W3B (space group Cmcm) by OFR2 (remark: doubtful: it includes the strain energy of another functional's geometry) -> enthalpy of formation -0.13 eV/atom
Ag2Al (space group P2/m, monoclinic), Hg(Ag) center (next to 10 Ag and 2 Al), 1/16 substitution by MACE-MPA-0 (machine-learned potential) -> ΔE_sub 0.42 eV